With r2SCAN+U, we obtain for O₄PuYb (R3̄m, rhombohedral) a number of electrons in occupied 5f states per Pu atom of 4.7, a band center ε_5f − E_VBM of occupied Pu states of -1.63 eV, a number of electrons in occupied 2p states per O atom of 4.7 and a band center ε_2p − E_VBM of occupied O states of -2.66 eV.
Calculations on F₉K₃Mg₂Mn (P3̄m1, trigonal) with r2SCAN+U yield a mean Bader atomic volume of potassium of 17.6 Å^3, a mean Bader atomic volume of magnesium of 4.4 Å^3, a mean Bader atomic volume of manganese of 9.5 Å^3 and a mean Bader atomic volume of fluorine of 14.2 Å^3.
With r²SCAN, we obtain for B₂CoRu₅Zr₂ (P4/mbm, tetragonal) a DOS at E_F of 0.41 per eV per atom.
With r2SCAN+rVV10, we obtain for BeMgTe₂ (I4̄2d, tetragonal) a C11 of 73.7 GPa, a C12 of 37.6 GPa, a C13 of 38.5 GPa, a C33 of 60.6 GPa, a C44 of 31.1 GPa and a C66 of 27.8 GPa.
Calculations on AlTi₆Zn₅ (Cmmm, orthorhombic) with r²SCAN (remark: metallic, and in good metals electrons carry most of the heat) yield a B/G of 3.51, a longitudinal sound velocity v_L of 5.44 km/s, a sound velocity v_T (shear mode) of 2.47 km/s, an average sound velocity of 2.79 km/s, a Debye temperature (Θ_D) of 334 K and a minimum lattice thermal conductivity κ_min of 0.94 W/m-K.
With r²SCAN, we obtain for LiCmP₄O₁₂ (C2/c, monoclinic) a principal component of the electric field gradient at the lithium site of -0.134 ×10²¹ V/m², a Li quadrupolar asymmetry parameter η_Q of 0.32, an abs(C_Q) for Li of 0.130 MHz and a highest NQR transition frequency for Li of 0.066 MHz.
Calculations on KReO4 (I41/a) with r²SCAN yield an effective hole mass parallel to the ab plane of 7.1 m_e and a hole effective mass along [001] of 10 m_e.
Calculations on PSiTe₂Y₄ (P2/m, monoclinic) with r2SCAN+rVV10 yield a colour parameter L* of 64, a color coordinate a* of 3, a CIE 1976 b* coordinate of 1 and a CIE 1976 a,b chroma of 3.
Calculations on RaCoTeO6 (C2) with r2SCAN+U yield an electron effective mass m* of 15.00 m_e.
With HSE, we obtain for Ba₄Se₃Si₂Te₅ (P1, triclinic) a theoretical E_gap of 2.18 eV.
Calculations on Rb2SrZn2Se4 (C2/m) with r2SCAN+rVV10 yield an abs(C_Q) for Sr of 52.7 MHz, a highest NQR transition frequency for Sr of 8.76 MHz, a principal component of the electric field gradient at the zinc site of -3.77 ×10²¹ V/m², a Zn quadrupolar asymmetry parameter η_Q of 0.17, an abs(C_Q) for Zn of 11.1 MHz and a highest NQR transition frequency for Zn of 3.32 MHz.
Calculations on ordered Mg₀.₅Zn₁.₅Zr (P4/mmm, tetragonal) with r²SCAN yield a colour parameter L* of 76, a color coordinate a* of 1, a CIE 1976 b* coordinate of -1 and a CIE 1976 a,b chroma of 2.